Computed values

[LAK on r2SCAN geometries] amorphous InGaZnO₄ generated with a cooling rate of 270 K/ps, In atom (neighbours O at 2.04, 2.12, 2.22, 2.28 and 2.48 Å; nearest metal Ga at 2.99 Å; 2.04 Å from the defect) with the most spin in its sphere at an O vacancy (charge +1; the missing O was bonded to 2 In and 2 Zn; nearest metals Zn at 1.8 Å, In at 2.0 Å, Zn at 2.1 Å, In at 2.4 Å and Ga at 3.4 Å) (remark: not checked against measurements; a learned potential made the glass; it may ionize in a larger cell; the isotropic part lacks core polarization; this form is never the stable one in HSE06): ¹¹⁵In isotropic hyperfine coupling constant = 2218 MHz, smallest-magnitude principal value of the ¹¹⁵In hyperfine tensor = 2163 MHz, ¹¹⁵In hyperfine coupling tensor principal component (intermediate in magnitude) = 2168 MHz, principal ¹¹⁵In hyperfine coupling constant of greatest magnitude = 2323 MHz